We ran SevenNet-l3i5 (machine-learned potential) on HfV3N4 (Pm-3m) and found that its E_f is -1.15 eV atom⁻¹. When Sc4HfRu (P4/mmm) is calculated with HSE06 hybrid DFT (remark: doubtful: it includes the strain energy of another functional's geometry), the E_f is -0.30 eV atom⁻¹.